Simulation summary

* copper gallium sulfide [No. 123]: DFT-PBE D(E) averaged from about 0.2 eV below to about 0.2 eV above EF 0.373 states/eV per atom, Fermi velocity averaged over the Fermi surface 7.019 10⁵ m/s
* TiPd3Al2 [No. 164], at the lattice parameters of TiNi3Al2: DFT-PBEsol D(E) averaged from about 0.2 eV below to about 0.2 eV above EF 0.332 states/eV per atom
* Ni3AuSn2 [No. 164]: DFT-PBE D(E) averaged from about 0.2 eV below to about 0.2 eV above EF 0.436 states/eV per atom, ħω_p (directional average) 5.485 eV, in-plane Drude plasma frequency 5.875 eV, Drude plasma energy ħω_p along the c axis 4.606 eV, ρ0λ averaged over transport directions 10.73 10⁻¹⁶ Ω m², (ρλ)_ab 9.668 10⁻¹⁶ Ω m²
* InGaNSb [Pmm2]: DFT-PBEsol D(E) averaged from about 0.2 eV below to about 0.2 eV above EF 0.282 states/eV per atom, Fermi velocity averaged over the Fermi surface 7.526 10⁵ m/s